Simulation summary

compound  space group  system  theory  bond length d of the most stretched C–C pair at a tensile strain of 0% [Å]  bond length d of the most stretched C–C pair at a tensile strain of 1% [Å]  bond length d of the most stretched C–C pair at a tensile strain of 2.5% [Å]  bond length d of the most stretched C–C pair at a tensile strain of 5% [Å]  bond length d of the most stretched C–C pair at a tensile strain of 7.5% [Å]  bond length d of the most stretched C–C pair at a tensile strain of 10% [Å]
C (carbon)  Fd-3m, No. 227  under a constant hydrostatic tension of 2 GPa, in tension along [100], other stresses relaxed, stress and strain counted from the hydrostatic state  r²SCAN  1.543  1.547  1.554  1.566  1.579  1.592